Computed values

r2SCAN meta-GGA run on PrMgSi2 [I41/amd] finished: shear modulus μ = 57.0 GPa, E = 137 GPa, Poisson ratio (ν) = 0.20, volumetric mass density = 4.35 g/cm³, modulus of hydrostatic compression = 76.8 GPa, Ranganathan–Ostoja-Starzewski anisotropy index = 0.07
r2SCAN meta-GGA run on tetragonal Ni4Pd8Y [I4/mmm, No. 139] finished: cell volume per atom = 14.7 Å³ per atom